Formula & System & Functional & Remark & Result \\
\hline
clean W(110) & reaction [C5H14NSi]* + Ta(NtBu)(NMe2)3 → NMe2* + [C5H14NSi]Ta(NtBu)(NMe2)2* (Ta(NtBu)(NMe2)3 = (tert-butylimido)tris(dimethylamido)tantalum) at a full inhibitor layer of (dimethylamino)trimethylsilane (bound by SiMe3(NMe2) → SiC5H14N* + ½ H2; 2.0 per nm²), 1.48 nm² supercell & rev-vdW-DF2//r²SCAN+rVV10 & not checked against measurements; from a constrained structure, not a true saddle & transition-state energy (relative to the separated reactants) 2.17 eV; activation barrier (from the adsorbed state) 2.80 eV \\
amorphous Si3N4 with 4.3 NH2 and 4.3 NH per nm² & reaction N-H* + MoO2Cl2 → N-MoO2Cl* + HCl at a full inhibitor layer of pivalic acid (bound by tBuCOOH + NH2* → C5H9O2* + NH3; 3.4 per nm²), less one molecule per cell,, 1.16 nm² cell & optB88-vdW//r²SCAN+rVV10 & not checked against measurements; its edge-sharing tetrahedra may be unusually reactive; one patch of a glass that a learned potential made; the slab has a lower form & transition-state energy (relative to the separated reactants) 0.33 eV; activation barrier (from the adsorbed state) 1.43 eV; reaction energy (from the separated reactants to the adsorbed products) 0.12 eV; reaction energy (from the separated reactants to the separated products) 0.09 eV \\
amorphous HfO2 with 6.7 OH per nm² & reaction O-[C5H13O2Si]* + Hf(OtBu)4 → O-Hf(OtBu)3* + [C5H13O2Si]OtBu* (Hf(OtBu)4 = tetrakis(tert-butoxo)hafnium) at a full inhibitor layer of trimethoxy(propyl)silane (bound by Si(nPr)(OMe)3 + H* → SiC5H13O2* + CH4O; 2.5 per nm²), less one molecule per cell,, 1.19 nm² cell & rev-vdW-DF2//r²SCAN+rVV10 & not checked against measurements; an unconfirmed saddle; one patch of a glass that a learned potential made & transition-state energy (relative to the separated reactants) 1.17 eV \\
a-Al₂O₃ slab with 7.2 surface OH per nm² & reaction Mo(CO)6 → Mo(CO)5* + CO at a full inhibitor layer of 1,3-dimethylimidazol-2-ylidene (bound by IMe → IMe*; 0.9 per nm²), 1.11 nm² supercell & rev-vdW-DF2//r²SCAN+rVV10 & not checked against measurements; one patch of a glass that a learned potential made; the slab has a lower form & transition-state energy (relative to the separated reactants) 0.41 eV; activation barrier (from the adsorbed state) 1.10 eV; reaction energy (from the separated reactants to the adsorbed products) -0.18 eV; reaction energy (from the separated reactants to the separated products) -0.01 eV \\
a-SiO₂ slab with 4.1 surface OH per nm² & reaction O-H* + Ru(EtCp)2 → O-Ru(EtCp)* + EtCpH (Ru(EtCp)2 = bis(ethylcyclopentadienyl)ruthenium) at a full inhibitor layer of 2,2,6,6-tetramethyl-3,5-heptanedione (enol) (bound by Hthd + OH* → C11H19O2* + H2O; 1.4 per nm²), 1.45 nm² supercell & HSE06-D3(BJ)//r²SCAN+rVV10 & not checked against measurements; one patch of a glass that a learned potential made; the reference layer relaxed to a lower form; the slab has a lower form & transition-state energy (relative to the separated reactants) 2.55 eV; activation barrier (from the adsorbed state) 3.45 eV; reaction energy (from the separated reactants to the adsorbed products) 1.93 eV; reaction energy (from the separated reactants to the separated products) 3.26 eV \\
hydroxylated m-ZrO₂(1̄11) with 4.5 × 10¹⁴ bridging OH/cm² & reaction O-H* + Ru(EtCp)2 → O-Ru(EtCp)* + EtCpH (Ru(EtCp)2 = bis(ethylcyclopentadienyl)ruthenium) at a full inhibitor layer of bis(dimethylamino)dimethylsilane (bound by SiMe2(NMe2)2 + H* → SiC4H12N* + C2H7N; 2.3 per nm²), 1.33 nm² supercell & HSE06-D3(BJ)//r²SCAN+rVV10 & not checked against measurements; from a constrained structure, not a true saddle; its electronic state is in doubt; the reference layer relaxed to a lower form & transition-state energy (relative to the separated reactants) 6.30 eV; activation barrier (from the adsorbed state) 6.95 eV; shift of the transition-state energy by the inhibitor (inhibited less uninhibited surface, each at its best site) 5.52 eV \\
non-crystalline AlN & reaction Al-N + NH3 → Al-NH2 + H-N of one molecule with one Al-N bond, lowest value found among bonds of this type & r²SCAN on r²SCAN+rVV10 geometries & barely checked against measurements; a learned potential made the glass; probably about 0.2 eV too low, to judge by coupled cluster on molecules; the search is unsure in glasses with a metal; the molecule may have easier ways to react; the attacked bond doesn't fully break & transition-state energy (relative to the free gas and the empty glass) 0.33 eV \\
clean Ru(0001) & reaction Hf(NO3)4 → HfN4O12* (with its ring open) at a full inhibitor layer of aniline (bound by aniline → C6H6N* + ½ H2; 1.9 per nm²), less one molecule per cell,, 1.57 nm² supercell & optB88-vdW//r²SCAN+rVV10 & not checked against measurements; from a constrained structure, not a true saddle & transition-state energy (relative to the separated reactants) -3.70 eV \\